First-principles data

CaPb$_{3}$F$_{8}$ (calcium lead fluoride) (No. 221) by PET-MAD-S 1.6 (machine-learned potential) => formation energy -3.00 eV per atom
Hf-Zr-Rh-Cu compound HfZr$_{5}$Rh$_{4}$Cu$_{2}$ (No. 107) by OFR2 => formation energy -0.56 eV per atom
SnTaF$_{6}$ (tin tantalum fluoride) (No. 225) by GGA-PBEsol => formation energy -2.65 eV per atom
CaMg$_{3}$PAsI$_{2}$ (No. 6) by DFT-LDA => formation energy -1.09 eV per atom
La$_{2}$Se$_{3}$ (lanthanum(III) selenide) (No. 167) by HSE06 hybrid DFT => formation energy -2.23 eV per atom [measured: La2Se3 (I-43d): formation enthalpy -933.5 kJ/mol, or -1.935 eV/atom]
TiPt2 (Immm) by r2SCAN+SOC => formation energy -0.92 eV per atom
CrHfWN$_{3}$ (chromium hafnium tungsten nitride) (No. 156) by TM => formation energy -0.73 eV per atom
Tl$_{2}$Ga$_{2}$AlSb$_{5}$ (thallium gallium aluminum antimonide) (No. 160) by DFT-LDA (remark: doubtful: it includes the strain energy of another functional's geometry) => formation energy 0.03 eV per atom
LuInB$_{2}$O$_{6}$ (No. 148) by GGA-PBEsol => formation energy -2.64 eV per atom
V-Fe compound VFe$_{2}$ (No. 71) by MACE-MPA-0 (machine-learned potential) => formation energy -0.10 eV per atom
CaYNi$_{2}$As$_{2}$ (calcium yttrium nickel arsenide) (No. 164) by HSE06 hybrid DFT (remark: doubtful: it includes the strain energy of another functional's geometry) => formation energy -1.09 eV per atom
InGa$_{4}$N$_{3}$Sb$_{2}$ (No. 160) by r2SCAN meta-GGA => formation energy -0.03 eV per atom
Rb$_{3}$YBr$_{6}$ (rubidium yttrium bromide) (No. 148) by HSE06 hybrid DFT => formation energy -2.07 eV per atom
Ta-Ti-Al compound TaTi$_{2}$Al$_{4}$ (No. 139) by GGA-PBEsol => formation energy -0.27 eV per atom
Co$_{4}$HfZrSi$_{4}$ (cobalt hafnium zirconium silicide) (No. 65) by MACE-MPA-0 (machine-learned potential) => formation energy -0.79 eV per atom
BiP$_{5}$ (bismuth phosphide) (No. 8) by HSE06+D3(BJ) (remark: doubtful: it includes the strain energy of another functional's geometry) => formation energy 0.13 eV per atom
infinite-layer CaFeO$_{2}$ (No. 123) by RPA@r2SCAN => formation energy -2.24 eV per atom
Mg$_{2}$CdHgSe$_{4}$ (magnesium cadmium mercury selenide) (No. 82) by r2SCAN meta-GGA => formation energy -0.98 eV per atom
Pt$_{5}$PdSi$_{3}$ (platinum palladium silicide) (No. 38) by MS-B86bl (remark: doubtful: it includes the strain energy of another functional's geometry) => formation energy -0.65 eV per atom
Hf-V-Cr compound Hf$_{2}$V$_{3}$Cr (No. 166) by HSE06 hybrid DFT => formation energy 0.17 eV per atom
Pb$_{7}$STe$_{6}$ (No. 166) by WC (remark: doubtful: it includes the strain energy of another functional's geometry) => formation energy -0.43 eV per atom
Mg-Ni-Au compound Mg$_{2}$NiAu (No. 225) by r2SCAN meta-GGA => formation energy -0.33 eV per atom
ScBi3S6 (R-3) by r2SCAN meta-GGA => formation energy -0.85 eV per atom
BaHfSb$_{2}$ (barium hafnium antimonide) (No. 166) by GGA-PBEsol => formation energy -0.76 eV per atom